{"formula": "rhombohedral Bi", "sg": "R-3m", "xc": "r²SCAN+D3(BJ)", "remark": "doubtful: the k-mesh, or the interpolation on it, may be too coarse", "DOS near EF (about ±0.2 eV) [states/eV per atom]": 0.070}
{"formula": "HfZrTaS6", "sg": "P3m1", "case": "at 1 GPa", "xc": "r²SCAN+D3(BJ)", "a [angstrom]": 3.537, "unit-cell parameter c [angstrom]": 17.27, "density ρ [g/cm^3]": 5.706, "mean nearest-neighbour distance [angstrom]": 2.515, "minimum distance from Hf to its nearest neighbors [angstrom]": 2.512, "maximum first-shell Hf–neighbour separation r_max [angstrom]": 2.515}
{"formula": "CoCu2Al4", "sg": "C2/m", "xc": "MACE-MPA-0 (machine-learned potential)", "bulk modulus K [GPa]": 116}
{"formula": "VPt2S6", "sg": "R-3", "case": "spins ferromagnetic", "xc": "r2SCAN meta-GGA", "DOS near EF (about ±0.4 eV) [states/eV per atom]": 0.433, "spin polarization around the Fermi energy [%]": 66.10, "largest local magnetic moment (spin contribution) [μ_B]": 1.347}